Formula  Case  Functional  Remark  Vacuum level shift relative to the unmodified surface, referenced to the electrostatic potential deep in the slab [eV]
initially bare a-HfO2 after replacement of 0.8 O/nm² with F (2 F per O replaced)  surface area of 1.20 nm² per cell  RPBE//r²SCAN+rVV10  one patch of a glass that a learned potential made  0.29
Si(100)-(2×1), with one OH and one H on each dimer, and every OH on the same side of the row, after replacing 1.7 OH per nm² by F  1.18 nm² cell  RPBE//r²SCAN+rVV10  r2SCAN+rVV10 missed its lab check on level shifts  0.47